According to optB86b-vdW, a parallel bilayer of GaSe in AbbA BccB stacking (at -2% biaxial strain, sites lettered from the bottom, anions in capitals) (remark: not checked against measurements) has an energy of the valence band top measured from the vacuum level above of -5.748 eV and a CBM energy referenced to the top-surface vacuum level of -3.869 eV.
According to HSE06 on r2SCAN geometries, an O atom (bonded to 4 Zn at 1.90 to 1.97 Å) in amorphous ternary oxide containing indium and zinc in a mole ratio of 1 to 5 (defect-free, melt-quenched sample 5) (remark: such values missed their lab check; a learned potential made the glass) has a ¹⁷O C_Q of 1.58 MHz.
According to HSE06 ΔSCF on r2SCAN geometries, Os on Hf's site in monoclinic HfO2 (P21/c) (charge -2, atom: O with 3 Hf at 2.06 to 2.11 Å, 2.9 Å from the defect) (remark: such values missed their lab check) has an O 1s XPS chemical shift vs. the equivalent site in the defect-free crystal of -1.18 eV and an O 1s binding energy minus its site-averaged value in the defect-free lattice of -0.92 eV.
According to r2SCAN+rVV10, the reaction NH2* → NH* + H* (decomposition of an adsorbed fragment; the group's H moves to a surface Ge atom that is two bonds from its site, and its N atom bonds to a surface Ge atom that is bonded to its site) at neighbouring atoms of two dimers in one row (Ge-NH2 and Ge-H) on otherwise clean Ge(001)-(2×1) surface (cell cross-section 2.56 nm² parallel to the surface) (remark: this method missed its lab check on barriers; a spin crossing wasn't calculated; a state with two lone dangling bonds may have a lower, spin-polarized form; its electronic state is in doubt; may be too high, as neighbouring dimers tilt alike at a saddle) has a backward reaction barrier of 1.13 eV.